{"formula": "Sc8C4S2TeSe", "sg": "Imm2", "xc": "r2SCAN meta-GGA", "crystallographic density Dx [g/cm3]": 4.315, "mean NN distance [Å]": 2.437, "cell length a [Å]": 3.492, "b-axis lattice constant [Å]": 24.67, "c-axis lattice parameter [Å]": 6.061, "average bond length from Se to its 6 closest atoms [Å]": 2.824}